[r2SCAN meta-GGA] wurtzite cadmium monosulfide, substitutional Au impurity at the Cd site (AuCd), 1 in 18: substitution energy = 2.75 eV
[MACE-MPA-0 (machine-learned potential)] CoSi2 [I4/mmm], Ga substituting for Si, under +1% of biaxial strain in the (001) plane, 1 in 16: substitution energy = 0.51 eV
[r2SCAN meta-GGA] ZrRuO4 [Cmmm], substitutional Nb impurity at the Ru site (NbRu), 1 in 4 (remark: doubtful: it includes the strain energy of another functional's geometry): substitution energy = -5.57 eV
[DFT (PBE)] TaNbO5 [Pm], substitutional Mo impurity at the Nb site (MoNb), 1 in 4: substitution energy = 3.02 eV
[PET-OMat-S (machine-learned potential)] CoNiSi4 [P4/mmm], substitutional Au impurity at the Ni site (AuNi), 1 in 4: substitution energy = 2.06 eV
[DFT (PBEsol)] ordered Sc0.75Al0.25N [Cmmm], substitutional Ge impurity at the N site (GeN) (next to 1 Al and 5 Sc), 1 in 16: substitution energy = 7.44 eV
[DFT (PBEsol)] SnSiC2 [P3m1], Ga substituting for Si (site 1 of 2), 1 in 8 (remark: doubtful): substitution energy = 1.47 eV
[PET-OMat-S (machine-learned potential)] Mg2AlNbO6 [R3], substitutional Ge impurity at the Al site (GeAl), 1 in 4: substitution energy = 4.01 eV